Computed values

Within r2SCAN+rVV10, a free-standing (-101) film of 8 cation layers cut from monoclinic (P21/c) Hf0.5Zr0.5O2 (Hf and Zr in alternate planes, with 1 HF taken up on each face per 35 Å² cell) (remark: not checked against measurements) is found to have an E_surf (mean of both faces, relative to the crystal and free HF at 0 K) of 0.6 J m-2, an energy with respect to the bulk monoclinic (P21/c) phase and isolated HF at 0 K of 164.6 meV per cation and a ΔE_ads per HF vs. the bare slab (exothermic if negative) of -2.458 eV. A Cr atom occupying a Si lattice site in beta-silicon nitride (space group P63/m, #176) (charge -2, spin 2, about Cs symmetry, nucleus: Si with 4 N at 1.66 to 1.75 Å, 3.11 Å from the atom with the most spin, mean of 2 alike) was studied in PBEsol on HSE06 geometries, where its spin-up minus spin-down electron count in the atom's Voronoi cell equals 0.020 electrons. Tricarbonyl(1,3-cyclohexadiene)ruthenium adsorbed on dimerized Si(100)-(2×1) surface saturated with one H atom per dimer atom (at a gas pressure of 10 Pa, in a 1.18 nm² simulation cell) was studied in transition-state theory on r2SCAN+rVV10 (remark: not checked against measurements), where its log10 θ_eq of the intact molecule at 250 °C, neglecting reactions equals -10.0. Within DD-RSH-CAM, an As atom occupying an O lattice site in polar orthorhombic zirconia (Wyckoff 4a site, coordinated by 3 Zr and 1 O, mean neighbour distance 2.23 Å) (remark: an unsure finite-size correction; this method missed its lab check) is found to have a (+5/+3) CTL above the VBM of 3.20 eV and a (+5/+3) CTL below the CBM of 3.27 eV. Within ωB97X-D3(BJ), gaseous MoO2I2 is found to have a molecular dipole moment of 1.74 D. An O atom (bonded to 2 In and 1 Ga; 2.97 Å from the defect) at interstitial H (charge -1; as H on metal; nearest metals Ga at 1.6 Å, Zn at 2.0 Å, Ga at 2.8 Å, In at 3.0 Å and Ga at 3.3 Å) in amorphous InGaZnO4 was studied in DFT-r2SCAN (remark: such values missed their lab check; a learned potential made the glass; usually not the lowest form at this charge; includes a lasting rearrangement of the glass), where its electric quadrupole coupling constant C_Q of the O-17 nucleus equals 5.84 MHz and its quadrupolar asymmetry parameter η_Q equals 0.45. Within r2SCAN with HSE06 band edges, a C atom occupying a Se lattice site in zincblende zinc selenide (remark: may be too deep; the host's gap may be too narrow; only probably shallow) is found to have a (0/-1) CTL above the VBM of 0.22 eV and a (0/-1) CTL below the CBM of 2.20 eV. Within r2SCAN-D4//PBE0-D3(BJ), the gas-phase reaction GaF3(C2H4) → GaF3 + C2H4 (remark: this method missed its lab check) is found to have a bond dissociation enthalpy (BDE) at 298 K of 73.1 kJ/mol. O(i) diffusion in ruthenium (space group P63/mmc, #194) (at the highest-energy transition state for diffusion along [001], O coordinated by 3 Ru) was studied in DFT-r2SCAN, where its d_min(O-Ru) equals 1.84 Å, its d(O–nearest ideal Ru site) equals 1.56 Å and its O jump distance equals 1.65 Å. substitutional Co on the Ru site at the Σ3 (111)[1-10] symmetric tilt grain boundary of CsCl-type RuAl (energetically preferred site, 0.62 nm² of boundary area per solute atom) was studied in DFT-r2SCAN, where its closest Co-Ru separation at the solute atom equals 2.31 Å, its closest Co-Al separation at the solute atom equals 2.51 Å, its Bader partial charge of the Co impurity atom equals -1.27 e, its Hirshfeld magnetic moment of the cobalt solute equals 1.11 μB and its Co solute Voronoi volume equals 12.8 Å3. A pair made of a Ca atom occupying a Ga lattice site and a H interstitial in wurtzite gallium nitride (overall spin moment 1 μB when the defect charge is +1, 0 μB when it is 0) was studied in DFT-HSE06, where its configuration coordinate displacement ΔQ for the +1/0 transition equals 1.88 amu^½ Å and its peak atomic displacement for the +1/0 charge-state pair equals 0.15 Å. Within ωB97M-V//ωB97X-D3(BJ), the insertion GeCl4(g) + SiF2(g) → GeCl3SiClF2(g) (remark: this method missed its lab check on activation energies) is found to have a ΔH‡ (298 K, singlet path, vs. separated reactants) of 55.8 kJ/mol. dissociative ionization of gaseous TaOCl2 into TaCl2 + O⁺ + 2 e⁻ by electron impact was studied in r2SCAN-D4//ωB97X-D3(BJ) (remark: not checked against measurements; a ground state's spin is unsure), where its thermochemical threshold at 0 K equals 21.92 eV. The reaction Ru(C5H5)* + H2 → RuH* + CpH on amorphous SiO2 with 4.1 OH per nm², carrying the product of O-H* + RuCp2 → O-Ru(C5H5)* + CpH (1.45 nm² surface unit cell) was studied in r2SCAN+rVV10 (remark: not checked against measurements; one patch of a glass that a learned potential made; the precursor's own reaction is doubtful; the slab has a lower form), where its ΔE, separated reactants → adsorbed products equals 0.01 eV, its reaction energy from the separated reactants to the separated products equals 4.00 eV, its reaction energy from the separated reactants to the separated products, with the surface annealed equals 2.60 eV and its product desorption energy equals 4.00 eV. Within r2SCAN+rVV10, the reaction O-H* + MoCl5 → O-MoCl4* + HCl at a full inhibitor layer of CF3C2H4SH (bound by CF3C2H4SH + OH* → C3H4SF3* + H2O; 2.7 per nm²), less one molecule per cell, on a-Al2O3 with an OH site density of 7.2 sites/nm² (1.11 nm² surface unit cell) (remark: an unconfirmed saddle; one patch of a glass that a learned potential made; the slab has a lower form) is found to have a reacting H–Cl bond distance at the saddle point of 1.47 Å, a reacting Mo–O bond distance at the saddle point of 1.92 Å, a reacting O–H bond distance at the saddle point of 1.30 Å and a reacting Mo–Cl bond distance at the saddle point of 3.78 Å. a shorted capacitor of polar (Pca21) Hf0.5Zr0.5O2 (001) between Mo(110) electrodes (8 cation planes thick, ordered alloy, bcc Mo strained to fit the film, abrupt single-domain model, polarization counted from cubic fluorite, with Ti in place of all the outermost cations at its top interface, polarized toward the top interface) was studied in r2SCAN+rVV10 (remark: not checked against measurements), where its ratio of the out-of-plane polarization in the middle of the film to that of the bulk equals 108 %. A suspended (111)-oriented film, 4.04 nm in thickness, of nickel disilicide (space group Fm-3m, #225) (39 atomic layers thick, Si surface and Ni subsurface layers on each side, 0.78 Å apart before relaxation) was studied in DFT-r2SCAN, where its g(E_F), electronic density of states per atom at the Fermi level equals 0.280 states/(eV atom). The reaction Zn* + 2 F* + pyridine(g) → Zn vacancy + ZnF2(py)(g) (py = pyridine) at a top Zn atom (originally bonded to 5 F) on ZnF2(110) facet (surface unit cell of 1.65 nm²) was studied in HSE06-D3(BJ)//r2SCAN+rVV10 (remark: not checked against measurements), where its energy of the overall reaction per atom removed equals 2.46 eV. An In atom (bonded to 6 O at 2.09 to 2.34 Å) in a-In–Ga–Zn–O with cation ratio In:Ga:Zn = 4:1:1 (pristine, quenched model 4) was studied in LAK on r2SCAN geometries (remark: such values missed their lab check, which had only other elements; a learned potential made the glass), where its ¹¹⁵In quadrupole coupling C_Q (eQV_zz/h) equals -162 MHz. Within transition-state theory on PBE0-D3(BJ), the gas-phase reaction S(NEtMe)2 → SH(NEtMe) + MeN=CHMe (remark: not checked against measurements) is found to have a log10 of the first-order rate coefficient at the high-pressure limit, in s⁻¹, at 200 °C of -27.2, a log10 of the first-order rate coefficient at the high-pressure limit, in s⁻¹, at 300 °C of -20.1 and a log10 of the first-order rate coefficient at the high-pressure limit, in s⁻¹, at 400 °C of -15.1. polar orthorhombic (Pca21) Hf0.5Zr0.5O2 with Ca on 3.12% of the cation sites and compensating vacancies on 1.56% of the O sites ((111) film at +2% biaxial strain, one quasi-random Zr16Hf15CaO63 cell, lowest unconstrained path found for polarization reversal in 32 formula units) was studied in r2SCAN+rVV10, where its V‡ per cation site equals 34.05 Å3 and its calculated E_gap (at the transition state) equals 4.4 eV. Within PBEsol (partly with r2SCAN force constants) + T-matrix and Boltzmann transport, a P atom occupying an O lattice site in α-beryllium oxide (net charge -1 per defect, number density 1 x 10^20/cm^3, scattering by free charge carriers excluded) (remark: the same calculation in r2SCAN missed its lab check on dopants that give free carriers; the defect's scattering is probably a little low; the change in the bonds probably reaches beyond the atoms calculated) is found to have a lattice thermal conductivity perpendicular to the c axis at 300 K of 175 W/(m·K) and a lattice thermal conductivity along the c axis at 300 K of 189 W/(m·K). Within ωB97M-V/C-PCM//B3LYP-D4, the aqueous cleavage of the In-O bond of In(OH)2(H2O)-OGa(OH)2(H2O) (a cluster model of an oxide of In, Ga, Zn or Sn, such as IGZO or ITO) by oxalic acid (3 additional explicit water molecules, 1 M etchant, pathway in which the metal first binds the incoming group) (remark: this method missed its lab check; the metal has fewer neighbors than in many solids, so may react far more easily than its film; the metal may hold too few waters; ωB97M-V's barriers on metals are below measured ones; forms with a further bridge, which can be much lower, were left out) is found to have a Gibbs free energy of activation ΔG‡ at 25 °C for the greatest climb from the reactants or any previously reached minimum of 80.0 kJ/mol and a log10 k (Eyring, per bond, k in s⁻¹, 25 °C, 1 M etchant) of -1.2. the reactant complex of the gas-phase ligand exchange IrCl3 + Si2H6 → IrHCl2 + SiH3SiH2Cl (triplet) was studied in ωB97M-V//ωB97X-D3(BJ) (remark: not checked against measurements; strong spin-orbit coupling is left out), where its enthalpy at 298 K with respect to the infinitely separated reactants equals -124.6 kJ/mol. Within DFT-r2SCAN, a Cl atom occupying a Si lattice site in cobalt disilicide (space group Fm-3m, #225) is found to have an Ω_rel (supercell size: 192 sites) of 4.9 Å3, a separation between the defect atom and its nearest Co neighbour of 2.25 Å and a Bader net charge of the chlorine atom forming the defect of -0.56 e. A Co interstitial in monoclinic hafnium oxide (space group P21/c, #14) (overall spin moment 2 μB when the defect charge is +3, 1 μB when it is +2) was studied in HISS (remark: such values missed their lab check), where its Franck–Condon shift d_FC in charge state +3, from the geometry of charge state +2 equals 0.94 eV, its mean number of phonons emitted (Huang–Rhys factor) on relaxing in charge state +3 from the charge +2 geometry equals 20, its effective phonon energy ħΩ in charge state +3, along the +3/+2 configuration coordinate equals 40 meV, its Franck–Condon shift d_FC in charge state +2, from the geometry of charge state +3 equals 0.96 eV, its mean number of phonons emitted (Huang–Rhys factor) on relaxing in charge state +2 from the charge +3 geometry equals 20 and its effective phonon energy ħΩ in charge state +2, along the +3/+2 configuration coordinate equals 40 meV. Within PBEsol + Landauer transport, the W(110)/TiN(001)/W(110) stack (bcc W, 2 atomic planes of rocksalt TiN) (layers named in order from the bottom, domain matching 15:12:15 in surface cells, strain within 2.2%, close-packed rows offset in azimuth by 8° then 8° relative to the preceding layer) (remark: the same calculation in r2SCAN missed its lab check on sharp joins of pure metals; an idealized interface) is found to have a specific resistance (resistance × area) of 2.03 fΩ m², an average electron reflection coefficient of 64.3 % and an areal Landauer conductance of 0.3160 ×10¹⁵ S/m². Within DD-RSH-CAM, a Ta interstitial in zincblende Ge0.5Si0.5 (space group F-43m, #216) (remark: a lower state may be missing; spin-orbit coupling matters here, and is left out; less sure for a partly filled d or f shell; a charge may not be stable; this method missed its lab check) is found to have a (+2/+1) CTL above the VBM of 0.12 eV and a (+2/+1) CTL below the CBM of 0.89 eV. gaseous Zr(CH2Ph)Cl3 (name: (benzyl)trichlorozirconium) was studied in ωB97X-D3(BJ), where its centre-to-ligand Zr–C distance equals 2.230 Å, its minimum Zr–Cl distance between central atom and ligand equals 2.328 Å, its longest Zr–Cl distance from the central atom to a ligand equals 2.366 Å, its minimum bond angle θ(C–Zr–Cl) equals 101 degrees, its maximum C-Zr-Cl angle equals 129 degrees and its narrowest Cl–Zr–Cl angle equals 106 degrees. the reaction cyclo[CH(Si)CHCHCHCH]* → (Cp)* + Si* on Co/Si-terminated CoSi(100) was studied in r2SCAN+rVV10//rev-vdW-DF2 (remark: not checked against measurements; the slab's lower magnetic state isn't used), where its reaction energy at infinite separation of the adsorbed species equals 0.06 eV. anatase TiO2 with 1 Pb for Ti and 2 F for O in 8 formula units (lowest arrangement found, stress-free, space group P-42m, the ideal anatase cell's axes a ≤ b) was studied in r2SCAN+rVV10 (remark: not checked against measurements), where its a-axis length equals 3.788 Å, its length of lattice vector b equals 3.788 Å, its unit cell parameter c equals 10.560 Å and its formula unit volume V_fu equals 37.88 Å3. A C atom (bonded to 3 H and S) of intact adsorbed MeSO3H on bare Mo(110) (coverage 0.89 per nm²) was studied in r2SCAN ΔSCF on r2SCAN+rVV10 geometries (remark: not checked against measurements; at best metastable, as a reacted form is lower; the hole is probably overscreened in this small cell; a charge-transfer final state, so the main line may lie higher), where its core-level C 1s binding-energy shift (relative to C bonded to 3 H and S in gaseous MeSO3H, after adding the adsorbate-free surface's work function) equals -0.21 eV and its final-state (screening) part of the C 1s shift (relative to C bonded to 3 H and S in gaseous MeSO3H, after adding the adsorbate-free surface's work function) equals -1.87 eV.